Mg2NiIr2Si [Cmcm] by r²SCAN -> modulus of rigidity 83 GPa, Young's modulus 216 GPa
ScTaW2C4 [R-3m] by r²SCAN -> modulus of rigidity 218 GPa, Young's modulus 529 GPa
La2AgPd5S8 [Pmmm, No. 47] by GGA-PBEsol -> modulus of rigidity 32 GPa, Young's modulus 87 GPa
MnTiV4O14 [P-1, No. 2] by r2SCAN+U -> modulus of rigidity 28 GPa, Young's modulus 65 GPa
K2Hg3S4 [Pbcn, No. 60] by r2SCAN+rVV10 -> modulus of rigidity 14 GPa, Young's modulus 36 GPa
Sc2HfTaN4 [P4/mmm, No. 123] by r²SCAN -> modulus of rigidity 188 GPa, Young's modulus 457 GPa
KY3O4F2 [P-3m1] by r2SCAN+rVV10 -> modulus of rigidity 31 GPa, Young's modulus 84 GPa
BaMg2Sb2 [P-3m1, No. 164] by r²SCAN -> modulus of rigidity 27 GPa, Young's modulus 67 GPa
CaAl4SiN6 [P21] by r²SCAN -> modulus of rigidity 107 GPa, Young's modulus 270 GPa
La4O4N [R-3m, No. 166] by r2SCAN+rVV10 -> modulus of rigidity 56 GPa, Young's modulus 146 GPa
CaZr(PO4)2 [Pnma, No. 62] by r²SCAN -> modulus of rigidity 45 GPa, Young's modulus 114 GPa
Zr3Pd3Sb4 [I-43d, No. 220] by r²SCAN -> modulus of rigidity 49 GPa, Young's modulus 129 GPa
Ba3AcMnFeTi2O12 [I4_1/amd, No. 141] by r²SCAN -> modulus of rigidity 102 GPa, Young's modulus 256 GPa
CaAg6O8 [Pm-3] by r²SCAN -> modulus of rigidity 21 GPa, Young's modulus 59 GPa
K3BaTa2W2O12 [Pn-3m, No. 224] by r²SCAN -> modulus of rigidity 128 GPa, Young's modulus 320 GPa
U2V2O9(SeO4)2 [P-1, No. 2] by r2SCAN+rVV10 -> modulus of rigidity 14 GPa, Young's modulus 35 GPa
Ba4AsTe2Br [R-3m, No. 166] by r2SCAN+rVV10 -> modulus of rigidity 14 GPa, Young's modulus 36 GPa
Sc2Ta2W3Re2 [P-3m1] by r2SCAN+rVV10 -> modulus of rigidity 84 GPa, Young's modulus 221 GPa
V16N17 [P-6m2] by r²SCAN -> modulus of rigidity 256 GPa, Young's modulus 618 GPa
Ni6IrZn3Ga2 [Pmmm] by r²SCAN -> modulus of rigidity 72 GPa, Young's modulus 192 GPa
NiRe2O8 [P-3m1, No. 164] by r2SCAN+U -> modulus of rigidity 15 GPa, Young's modulus 37 GPa
rutile TaO2 [P42/mnm] by r²SCAN -> modulus of rigidity 114 GPa, Young's modulus 301 GPa
WRh [P4/mmm, No. 123] by r²SCAN -> modulus of rigidity 168 GPa, Young's modulus 429 GPa
Ti2SiC MAX phase by r²SCAN -> modulus of rigidity 129 GPa, Young's modulus 311 GPa
U3Hf5C8 [C2/m, No. 12] by GGA-PBEsol -> modulus of rigidity 111 GPa, Young's modulus 285 GPa
Ba4Cu3O6(CO3) [Imm2, No. 44] by r2SCAN+U -> modulus of rigidity 40 GPa, Young's modulus 105 GPa
BaCdSiTe4 [Ama2, No. 40] by r2SCAN+rVV10 -> modulus of rigidity 12 GPa, Young's modulus 31 GPa
MnNb3O6 [P6_322, No. 182] by r²SCAN -> modulus of rigidity 67 GPa, Young's modulus 171 GPa
HgF2·H2O [Pnma] by r2SCAN+rVV10 -> modulus of rigidity 14 GPa, Young's modulus 37 GPa
LiInSe [R-3m] by r2SCAN+rVV10 -> modulus of rigidity 19 GPa, Young's modulus 48 GPa
vacancy-ordered double perovskite Cs2PtI6 by r²SCAN -> modulus of rigidity 6 GPa, Young's modulus 15 GPa
1T-TiSe2 [P-3m1, No. 164] by r2SCAN+rVV10 -> modulus of rigidity 25 GPa, Young's modulus 62 GPa